Computed values

monoclinic Ga2CuAuTeSe3 (Cm) | WC (remark: doubtful: it includes the strain energy of another functional's geometry) | formation energy: -0.29 eV per atom
Mn3FeNi2Al6 (Cmmm) | LDA | D(E) averaged from about 0.4 eV below to about 0.4 eV above EF: 0.581 states/eV per atom | spin polarization ratio near the Fermi energy: -28.72 % | highest spin moment of any atom: 2.073 μB
Hf3TiO8 (C2/m) | DD-RSH-CAM | calculated band gap: 5.45 eV
alpha-silver gallium oxide, uniaxially strained by +3% along [1-100], zero transverse strain | HSE06 | calculated lowest direct bandgap: 3.360 eV [expt.: unstrained AgGaO2 (β, cristobalite structure, Pna21): band gap = 2.18 eV]
tetragonal Ni4CuRh3 (P4/mmm) | SCAN | calculated band gap: 0.00 eV
monoclinic SnIn4O8 (C2/m) | PBEsol (remark: doubtful) | ε(0): 11.3
monoclinic Ga2Cs2As2O (C2/m) | r2SCAN+rVV10 | formation energy: -1.02 eV per atom
orthorhombic BaO4Br2 (Ccce) | BLYP+D3(BJ) | polycrystalline transverse sound velocity: 1.814 km s⁻¹ | Debye characteristic temperature from elastic data: 225.0 K
NiAs-type titanium monoselenide | PBEsol+DMFT | maximum long-time d-shell magnetic moment in the paramagnetic phase: 0.246 μB | maximum equal-time d-shell moment: 1.667 μB | quasiparticle mass enhancement: 1.353
Ga5N2As2Sb (R3m), -1% biaxial strain in the (0001) plane | HSE12s | calculated band gap: 0.00 eV
rhombohedral manganese hexafluorotitanate (MnTiF6) (R-3) | MVS | highest spin moment of any atom: 4.612 μB
tetragonal Sn8Cu2AuAg (I4/mmm) | HSE06 | calculated band gap: 0.00 eV